Calculated properties

## extra O atom at an interstitial site near the amorphous HfO2/amorphous Al2O3 interface, 3.1 Å into the amorphous HfO2 from interface 1, bonded to 2 Hf + 1 O at charge +2, bonded to 3 Hf at charge -2
TASK results
remark: one site in one model; a metastable level in HSE06; the glass itself may hold the carrier; includes a wider rearrangement of the stack; the defect moves or rebonds away from this site; not converged with the cell's size; the same calculation in HSE06 missed its lab check
transition level above valence band of amorphous HfO2 (0/-1): 0.82 eV
transition level above valence band of amorphous HfO2 (-1/-2): 0.17 eV